Calculated properties

We ran HSE06@PBE on the (11-20) surface of CdZnSeTe in R3m (8.8 Å film) and found that its calculated band gap is 2.17 eV.
We ran B3LYP on Al4AsP3 in Amm2, No. 38 and found that its calculated band gap is 2.73 eV.